At the r2SCAN with HSE06 band edges level, the point defect V_Si in orthorhombic BaBe2Si2O7 in Pmn21 (remark: further charges may be stable) shows a zero phonon line (hole capture at charge -3) of 4.19 eV, a relaxation energy (hole capture at charge -3) of 2.71 eV, a mean phonon energy (hole capture at charge -3) of 27 meV, a lower bound on the Huang Rhys factor (hole capture at charge -3) of 100.4, a classical barrier to nonradiative capture (hole capture at charge -3) of 0.20 eV and an emission peak if radiative (hole capture at charge -3) of 1.48 eV.
According to DD-RSH-CAM, the point defect Rh_Si in sinoite (Si2ON2) has a zero phonon line (electron capture at charge 0) of 4.71 eV, a relaxation energy (electron capture at charge 0) of 1.08 eV, a mean phonon energy (electron capture at charge 0) of 93 meV, a classical barrier to nonradiative capture (electron capture at charge 0) of 3.06 eV, an emission peak if radiative (electron capture at charge 0) of 3.63 eV and an emission width at 300 K (electron capture at charge 0) of 0.77 eV.